compound & space group & case & method & remark & result \\
\hline
Rb$_2$K$_2$OBr$_2$ & I4/mmm, no. 139 & neutral native K interstitial, 35-atom cell & HSE06 & doubtful & total magnetic moment per cell 1 Bohr magnetons \\
VOF$_2$ (vanadium oxydifluoride) & Pnn2, no. 34 & Mn-on-vanadium substitution, 1 in 8 & r2SCAN & - & total magnetic moment per cell 10 Bohr magnetons; largest on-site spin moment 3.399 Bohr magnetons \\
CaMnF$_6$ & R$\bar{3}$, no. 148 & neutral native Mn interstitial, 32-atom cell & PBEsol & - & total magnetic moment per cell 19 Bohr magnetons; largest on-site spin moment 4.077 Bohr magnetons \\
K$_2$SrTa$_2$O$_7$ & I4/mmm, no. 139 & neutral O vacancy (site 3 of 3), 24-atom cell & r2SCAN & doubtful & total magnetic moment per cell 0.123 Bohr magnetons; largest on-site spin moment 0.013 Bohr magnetons \\
WO$_3$ (tungsten(VI) oxide) & P$\bar{4}$2$_1$m, no. 113 & Au-on-W substitution, 1 in 8 & PBEsol & doubtful: the moment doesn't fit the electron count, so bands are partly filled on this k-mesh & total magnetic moment per cell 0.778 Bohr magnetons; largest on-site spin moment 0.069 Bohr magnetons \\
MgMn2Cl6 & C2/m & neutral Mn vacancy, 36-atom cell & r2SCAN & not the ground state & total magnetic moment per cell 33 Bohr magnetons; largest on-site spin moment 4.551 Bohr magnetons \\
ZnReF6 & R-3 & O substituting for F, 16.7% O & r2SCAN & - & total magnetic moment per cell 2 Bohr magnetons; largest on-site spin moment 0.962 Bohr magnetons \\
La$_2$PoH$_4$ & R$\bar{3}$m, no. 166 & neutral native La interstitial, 49-atom cell & PBEsol & - & total magnetic moment per cell 1 Bohr magnetons; largest on-site spin moment 0.091 Bohr magnetons \\
MnFeSi & P3m1 & neutral Mn vacancy (8-fold site), 36-atom cell & PBEsol & not the ground state; doubtful: the moment doesn't fit the electron count, so bands are partly filled on this k-mesh & total magnetic moment per cell 12.05 Bohr magnetons; largest on-site spin moment 2.208 Bohr magnetons \\
NiSO$_4$ (nickel(II) sulfate) & Cmcm, no. 63 & neutral native O interstitial, 48-atom cell & r2SCAN & not the ground state & total magnetic moment per cell 16 Bohr magnetons; largest on-site spin moment 1.728 Bohr magnetons \\
monoclinic InVO4 & C2/m & Au substituting for In (site 1 of 2), 1 in 4 & mTASK & - & total magnetic moment per cell 2 Bohr magnetons; largest on-site spin moment 0.925 Bohr magnetons \\
Sc$_2$FeS$_4$ & I4$_1$/amd, no. 141 & Co-on-Fe substitution, 1 in 4 & r2SCAN & - & total magnetic moment per cell 15 Bohr magnetons; largest on-site spin moment 3.452 Bohr magnetons \\
Na$_3$TeH & P6$_3$/mmc, no. 194 & P-on-Te substitution, 1 in 6 & r2SCAN & - & total magnetic moment per cell 1 Bohr magnetons; largest on-site spin moment 0.317 Bohr magnetons \\
Rb2ScInCl6 & R-3 & neutral Cl interstitial, 30-atom cell & r2SCAN & - & total magnetic moment per cell 1 Bohr magnetons; largest on-site spin moment 0.293 Bohr magnetons \\
K$_2$PtTe$_2$ & C2/m, no. 12 & Sb-on-Te substitution, 1 in 14 & PBEsol & - & total magnetic moment per cell 1 Bohr magnetons; largest on-site spin moment 0.202 Bohr magnetons \\
GaB4As5 & Cm & Zn substituting for Ga, 1 in 5 & TASK & doubtful: the moment doesn't fit the electron count, so bands are partly filled on this k-mesh & total magnetic moment per cell 0.667 Bohr magnetons; largest on-site spin moment 0.099 Bohr magnetons \\